Within r²SCAN, rhodium niobium oxide (RhNbO4) (I4_1md) (at 600 K) is found to have a phonon thermal conductivity of 5.5 W m-1 K-1, an isotopically pure lattice thermal conductivity of 5.5 W m-1 K-1, a lattice thermal conductivity at a crystallite size of 100 nm of 4.2 W m-1 K-1, a lattice thermal diffusivity (D_lat) of 1.6 mm²/s, a constant-volume volumetric heat capacity ρc_v of 3.38 MJ/(m³ K) and a heat-capacity-weighted anharmonic linewidth (% of frequency) of 3.9. Within r2SCAN+U, BaMnO24Sr7Ti7 (R3m) (at 300 K) is found to have a phonon thermal conductivity of 5.1 W m-1 K-1, an isotopically pure lattice thermal conductivity of 5.1 W m-1 K-1, a lattice thermal conductivity at a crystallite size of 100 nm of 4.9 W m-1 K-1, a lattice thermal diffusivity (D_lat) of 1.8 mm²/s, a constant-volume volumetric heat capacity ρc_v of 2.78 MJ/(m³ K) and a heat-capacity-weighted anharmonic linewidth (% of frequency) of 4.3. hafnium tin oxide (HfSnO4) (Cmmm) (at 600 K) was studied in r²SCAN, where its lattice thermal conductivity κ_L in the a direction equals 12 W m-1 K-1, its b-direction phonon thermal conductivity k_ph equals 11 W m-1 K-1 and its lattice thermal conductivity along the c axis equals 21 W m-1 K-1. AlSe (P63/mmc) (at 600 K) was studied in r2SCAN+rVV10, where its lattice thermal conductivity κ_L in the a direction equals 16 W m-1 K-1, its b-direction phonon thermal conductivity k_ph equals 16 W m-1 K-1 and its lattice thermal conductivity along the c axis equals 0.97 W m-1 K-1. Ag2CuPTe4 (I-4) (at 300 K) was studied in r2SCAN+rVV10, where its lattice thermal conductivity κ_L in the a direction equals 0.52 W m-1 K-1, its b-direction phonon thermal conductivity k_ph equals 0.52 W m-1 K-1 and its lattice thermal conductivity along the c axis equals 0.52 W m-1 K-1. Within r²SCAN, LiSrSbS3 (P21/c) (at 300 K) is found to have a lattice thermal conductivity κ_L in the a direction of 1.6 W m-1 K-1, a b-direction phonon thermal conductivity k_ph of 1.3 W m-1 K-1 and a lattice thermal conductivity along the c axis of 1.2 W m-1 K-1. potassium neodymium tungsten oxide (KNdW2O8) (C2/m) (at 300 K) was studied in r²SCAN, where its lattice thermal conductivity κ_L in the a direction equals 2.9 W m-1 K-1, its b-direction phonon thermal conductivity k_ph equals 2.5 W m-1 K-1 and its lattice thermal conductivity along the c axis equals 2.8 W m-1 K-1. Within r2SCAN+U, Mg5CoO6 (C2/m) (at 300 K) is found to have a phonon thermal conductivity of 24 W m-1 K-1, an isotopically pure lattice thermal conductivity of 25 W m-1 K-1, a lattice thermal conductivity at a crystallite size of 100 nm of 13 W m-1 K-1, a lattice thermal diffusivity (D_lat) of 7.2 mm²/s, a constant-volume volumetric heat capacity ρc_v of 3.33 MJ/(m³ K) and a heat-capacity-weighted anharmonic linewidth (% of frequency) of 0.91. Within r²SCAN, Mg2MnCr3S8 (R-3m) (at 600 K) (remark: metallic, and in good metals electrons carry most of the heat; the lattice part leaves out scattering by electrons, so may be too high) is found to have a phonon thermal conductivity of 4.2 W m-1 K-1, an isotopically pure lattice thermal conductivity of 4.3 W m-1 K-1, a lattice thermal conductivity at a crystallite size of 100 nm of 2.8 W m-1 K-1, a lattice thermal diffusivity (D_lat) of 2.0 mm²/s, a constant-volume volumetric heat capacity ρc_v of 2.11 MJ/(m³ K) and a heat-capacity-weighted anharmonic linewidth (% of frequency) of 2.5. Within r²SCAN, MgTi4(PO4)6 (R-3) (at 600 K) is found to have a phonon thermal conductivity of 1.9 W m-1 K-1, an isotopically pure lattice thermal conductivity of 1.9 W m-1 K-1, a lattice thermal conductivity at a crystallite size of 100 nm of 1.8 W m-1 K-1, a lattice thermal diffusivity (D_lat) of 0.67 mm²/s, a constant-volume volumetric heat capacity ρc_v of 2.85 MJ/(m³ K) and a heat-capacity-weighted anharmonic linewidth (% of frequency) of 5.9. palladium titanium oxide (PdTiO4) (Cmmm) (at 300 K) was studied in r²SCAN, where its phonon thermal conductivity equals 18 W m-1 K-1, its isotopically pure lattice thermal conductivity equals 19 W m-1 K-1, its lattice thermal conductivity at a crystallite size of 100 nm equals 13 W m-1 K-1, its lattice thermal diffusivity (D_lat) equals 6.4 mm²/s, its constant-volume volumetric heat capacity ρc_v equals 2.88 MJ/(m³ K) and its heat-capacity-weighted anharmonic linewidth (% of frequency) equals 2.6. CaF4La2S2 (I4/mmm) (at 600 K) was studied in r²SCAN, where its phonon thermal conductivity equals 2.0 W m-1 K-1, its isotopically pure lattice thermal conductivity equals 2.0 W m-1 K-1, its lattice thermal conductivity at a crystallite size of 100 nm equals 1.7 W m-1 K-1, its lattice thermal diffusivity (D_lat) equals 0.83 mm²/s, its constant-volume volumetric heat capacity ρc_v equals 2.34 MJ/(m³ K) and its heat-capacity-weighted anharmonic linewidth (% of frequency) equals 7.0. Within r²SCAN, S2TeZn3 (Cc) (at 300 K) is found to have a lattice thermal conductivity κ_L in the a direction of 14 W m-1 K-1, a b-direction phonon thermal conductivity k_ph of 13 W m-1 K-1 and a lattice thermal conductivity along the c axis of 14 W m-1 K-1. Within r2SCAN+rVV10, cesium hafnium sulfide (Cs2HfS3) (Cmcm) (at 300 K) is found to have a lattice thermal conductivity κ_L in the a direction of 0.46 W m-1 K-1, a b-direction phonon thermal conductivity k_ph of 0.55 W m-1 K-1 and a lattice thermal conductivity along the c axis of 1.3 W m-1 K-1. InRuO4 (P2/c) (at 600 K) was studied in r²SCAN, where its phonon thermal conductivity equals 6.5 W m-1 K-1, its isotopically pure lattice thermal conductivity equals 6.5 W m-1 K-1, its lattice thermal conductivity at a crystallite size of 100 nm equals 4.7 W m-1 K-1, its lattice thermal diffusivity (D_lat) equals 2.0 mm²/s, its constant-volume volumetric heat capacity ρc_v equals 3.29 MJ/(m³ K) and its heat-capacity-weighted anharmonic linewidth (% of frequency) equals 2.5. strontium calcium magnesium phosphide (SrCaMgP2) (Cmc2_1) (at 300 K) was studied in r2SCAN+rVV10, where its lattice thermal conductivity κ_L in the a direction equals 4.5 W m-1 K-1, its b-direction phonon thermal conductivity k_ph equals 2.6 W m-1 K-1 and its lattice thermal conductivity along the c axis equals 3.3 W m-1 K-1. magnesium iron palladium oxide (MgFe2PdO6) (R3) (at 300 K) was studied in r2SCAN+U, where its phonon thermal conductivity equals 14 W m-1 K-1, its isotopically pure lattice thermal conductivity equals 14 W m-1 K-1, its lattice thermal conductivity at a crystallite size of 100 nm equals 7.5 W m-1 K-1, its lattice thermal diffusivity (D_lat) equals 4.6 mm²/s, its constant-volume volumetric heat capacity ρc_v equals 3.02 MJ/(m³ K) and its heat-capacity-weighted anharmonic linewidth (% of frequency) equals 1.3. Within r²SCAN, BClMg2N2 (Pbca) (at 300 K) is found to have a phonon thermal conductivity of 2.6 W m-1 K-1, an isotopically pure lattice thermal conductivity of 2.7 W m-1 K-1, a lattice thermal conductivity at a crystallite size of 100 nm of 2.1 W m-1 K-1, a lattice thermal diffusivity (D_lat) of 1.3 mm²/s, a constant-volume volumetric heat capacity ρc_v of 2.09 MJ/(m³ K) and a heat-capacity-weighted anharmonic linewidth (% of frequency) of 2.7. clinopyroxene CaCoO6Si2 (at 600 K) was studied in r2SCAN+U, where its phonon thermal conductivity equals 3.8 W m-1 K-1, its isotopically pure lattice thermal conductivity equals 3.8 W m-1 K-1, its lattice thermal conductivity at a crystallite size of 100 nm equals 3.3 W m-1 K-1, its lattice thermal diffusivity (D_lat) equals 1.2 mm²/s, its constant-volume volumetric heat capacity ρc_v equals 3.28 MJ/(m³ K) and its heat-capacity-weighted anharmonic linewidth (% of frequency) equals 3.2. CuScSeSrTe2 (Cmcm) (at 600 K) was studied in r2SCAN+rVV10, where its phonon thermal conductivity equals 1.2 W m-1 K-1, its isotopically pure lattice thermal conductivity equals 1.2 W m-1 K-1, its lattice thermal conductivity at a crystallite size of 100 nm equals 1.0 W m-1 K-1, its lattice thermal diffusivity (D_lat) equals 0.74 mm²/s, its constant-volume volumetric heat capacity ρc_v equals 1.61 MJ/(m³ K) and its heat-capacity-weighted anharmonic linewidth (% of frequency) equals 7.2. Cu3In3O8 (P21/c) (at 300 K) was studied in r²SCAN, where its phonon thermal conductivity equals 8.0 W m-1 K-1, its isotopically pure lattice thermal conductivity equals 8.0 W m-1 K-1, its lattice thermal conductivity at a crystallite size of 100 nm equals 4.6 W m-1 K-1, its lattice thermal diffusivity (D_lat) equals 3.0 mm²/s, its constant-volume volumetric heat capacity ρc_v equals 2.69 MJ/(m³ K) and its heat-capacity-weighted anharmonic linewidth (% of frequency) equals 2.0. CaO6SbTa (P-31c) (at 600 K) was studied in r²SCAN, where its phonon thermal conductivity equals 3.2 W m-1 K-1, its isotopically pure lattice thermal conductivity equals 3.2 W m-1 K-1, its lattice thermal conductivity at a crystallite size of 100 nm equals 2.5 W m-1 K-1, its lattice thermal diffusivity (D_lat) equals 1.1 mm²/s, its constant-volume volumetric heat capacity ρc_v equals 2.85 MJ/(m³ K) and its heat-capacity-weighted anharmonic linewidth (% of frequency) equals 3.6. ErLiO12P4 (C2/c) (at 600 K) was studied in r²SCAN, where its lattice thermal conductivity κ_L in the a direction equals 1.8 W m-1 K-1, its b-direction phonon thermal conductivity k_ph equals 1.6 W m-1 K-1 and its lattice thermal conductivity along the c axis equals 1.4 W m-1 K-1. zinc manganese gallium selenide (ZnMnGa4Se8) (C2) (at 300 K) was studied in r2SCAN+rVV10, where its lattice thermal conductivity κ_L in the a direction equals 5.7 W m-1 K-1, its b-direction phonon thermal conductivity k_ph equals 7.7 W m-1 K-1 and its lattice thermal conductivity along the c axis equals 5.3 W m-1 K-1. Within r²SCAN, BaMnSi2S6 (C2/c) (at 300 K) is found to have a phonon thermal conductivity of 1.4 W m-1 K-1, an isotopically pure lattice thermal conductivity of 1.4 W m-1 K-1, a lattice thermal conductivity at a crystallite size of 100 nm of 1.1 W m-1 K-1, a lattice thermal diffusivity (D_lat) of 0.86 mm²/s, a constant-volume volumetric heat capacity ρc_v of 1.59 MJ/(m³ K) and a heat-capacity-weighted anharmonic linewidth (% of frequency) of 3.2. Within r²SCAN, zinc-blende MnS (at 300 K) is found to have a phonon thermal conductivity of 22 W m-1 K-1, an isotopically pure lattice thermal conductivity of 22 W m-1 K-1, a lattice thermal conductivity at a crystallite size of 100 nm of 7.8 W m-1 K-1, a lattice thermal diffusivity (D_lat) of 12 mm²/s, a constant-volume volumetric heat capacity ρc_v of 1.77 MJ/(m³ K) and a heat-capacity-weighted anharmonic linewidth (% of frequency) of 1.9. Within r2SCAN+rVV10, S3SrTe (Pna2_1) (at 300 K) is found to have a lattice thermal conductivity κ_L in the a direction of 0.70 W m-1 K-1, a b-direction phonon thermal conductivity k_ph of 0.56 W m-1 K-1 and a lattice thermal conductivity along the c axis of 0.60 W m-1 K-1. Within r²SCAN, Mg2InPN4 (Pmn21) (at 300 K) is found to have a lattice thermal conductivity κ_L in the a direction of 33 W m-1 K-1, a b-direction phonon thermal conductivity k_ph of 25 W m-1 K-1 and a lattice thermal conductivity along the c axis of 34 W m-1 K-1. Mg2MnN2 (C2/m) (at 600 K) was studied in r²SCAN, where its lattice thermal conductivity κ_L in the a direction equals 6.2 W m-1 K-1, its b-direction phonon thermal conductivity k_ph equals 6.7 W m-1 K-1 and its lattice thermal conductivity along the c axis equals 4.9 W m-1 K-1. yttrium silver germanide (YAgGe) (F-43m) (at 600 K) was studied in r²SCAN (remark: metallic, and in good metals electrons carry most of the heat; the lattice part leaves out scattering by electrons, so may be too high), where its phonon thermal conductivity equals 1.9 W m-1 K-1, its isotopically pure lattice thermal conductivity equals 1.9 W m-1 K-1, its lattice thermal conductivity at a crystallite size of 100 nm equals 1.2 W m-1 K-1, its lattice thermal diffusivity (D_lat) equals 1.1 mm²/s, its constant-volume volumetric heat capacity ρc_v equals 1.81 MJ/(m³ K) and its heat-capacity-weighted anharmonic linewidth (% of frequency) equals 3.4. In the lab, CrLaO3 (perovskite, Pnma) shows a thermal conductivity of 0.04 W/(cm K). Within r2SCAN+U, rhombohedral perovskite CrLaO3 (at 300 K) is found to have a lattice thermal conductivity κ_L in the a direction of 3.3 W m-1 K-1, a b-direction phonon thermal conductivity k_ph of 3.3 W m-1 K-1 and a lattice thermal conductivity along the c axis of 4.8 W m-1 K-1. Within r²SCAN, calcium rhodium tin oxide (Ca2RhSnO6) (P2_1/c) (at 600 K) is found to have a phonon thermal conductivity of 3.7 W m-1 K-1, an isotopically pure lattice thermal conductivity of 3.7 W m-1 K-1, a lattice thermal conductivity at a crystallite size of 100 nm of 3.1 W m-1 K-1, a lattice thermal diffusivity (D_lat) of 1.1 mm²/s, a constant-volume volumetric heat capacity ρc_v of 3.27 MJ/(m³ K) and a heat-capacity-weighted anharmonic linewidth (% of frequency) of 3.7.